Computed values

Calculations on a C_N-Ge_Al pair in wurtzite aluminium nitride (charge 0, atom: C with 1 Ge at 1.85 Å and 3 Al at 1.92 to 1.94 Å, part of the defect) with HSE06 ΔSCF on r2SCAN geometries (remark: such values missed their lab check) yield a core-level C 1s binding-energy shift (relative to C on N's site at charge -1) of 1.47 eV.
Calculations on the etch step (*C)3Si(OH) + HF(g) + H2O(g) → (*C)3SiF + H2O(g) + H2O(g) (HF replacing OH, with H2O as the proton's relay) on 4H-SiC(0001) with one OH bonded to every surface silicon atom (A_cell = 0.98 nm²) with RPBE//r2SCAN+rVV10 (remark: not checked against measurements; on the hexagonally stacked one of this polytype's two terraces) yield a co-adsorption energy of both molecules before reaction (negative if bound) of -0.38 eV, a reaction energy (from the separated reactants to the separated products) of -0.29 eV, a reaction energy (from the separated reactants to the adsorbed products, before desorption) of -0.64 eV and a desorption energy of both gaseous products of 0.35 eV.
Calculations on Vac_O in monoclinic hafnium(IV) oxide (at the O site with 4 Hf neighbors (average distance 2.20 Å), spin moment 1 μB in the -1 charge state and 2 μB in the -2 charge state) with HISS (remark: the spin is unsure; such values missed their lab check) yield a relaxation energy (charge -1, from the geometry of charge -2) of 0.80 eV, a Huang Rhys factor (charge -1, from the geometry of charge -2) of 21, an effective phonon energy (charge -1, along the -1/-2 configuration coordinate) of 29 meV and an effective phonon energy (charge -2, along the -1/-2 configuration coordinate) of 28 meV.
Calculations on the Si monovacancy on the Ca termination of CrB-type CaSi(010) (most stable bulk-truncated termination) with r2SCAN (remark: not checked against measurements; uses lower magnetic states in which it wasn't relaxed) yield an effective formation energy (against the bulk, stoichiometric crystal at 300 °C) of 1.05 eV.
With HSE06 on r2SCAN geometries, we obtain for calcium difluoride (space group Fm-3m, cubic) (fluorite structure, (111)[11-2] shear, other stress components relaxed) (remark: the same calculation in r2SCAN missed its lab check; in r2SCAN an instability sets in before the peak) an ideal shear strength (estimated at r2SCAN's peak strain) of 8.92 GPa.
With r2SCAN+rVV10, we obtain for the etch step (*O)2Si(OH)2 + HF(g) → (*O)SiF(OH)2 + *OH (HF breaking the Si-O back bond) on amorphous SiO2 with 4.1 OH per nm² (at a site where one Si atom starts bonded to O at 1.60, O at 1.63, O at 1.64, O at 1.64 Å, 1.45 nm² cell) (remark: not checked against measurements; one patch of a glass that a learned potential made; one site of one small amorphous model; the surface is metastable, as it has a lower form) an adsorption energy before reaction (negative if bound) of -0.70 eV.
With a collision-limit estimate on PBE0-D3(BJ), we obtain for the gas-phase reaction Ga(NEt2) → Ga + NEt2 (remark: not checked against measurements) a log10 of an upper bound on the high-pressure rate constant in s⁻¹ (200 °C) of -15.2, a log10 of an upper bound on the high-pressure rate constant in s⁻¹ (300 °C) of -9.6 and a log10 of an upper bound on the high-pressure rate constant in s⁻¹ (400 °C) of -5.7.
Calculations on an O atom (bonded to 1 In and 2 Ga; to 2 In and 2 Ga without the defect; 1.96 Å from the defect) at interstitial H (charge -1; as a hydroxyl; nearest metals Zn at 2.5 Å, Ga at 2.5 Å, In at 2.7 Å, In at 2.8 Å and Ga at 3.0 Å) in a-InGaZnO (In:Ga:Zn = 3:2:1) with r2SCAN (remark: such values missed their lab check; a learned potential made the glass; metals trap two of the electrons, and in HSE06 such forms are almost never as stable as charge +1; the sign means little, as η is near 1) yield a quadrupole coupling C_Q of ¹⁷O of -2.72 MHz and a field-gradient asymmetry η of 0.99.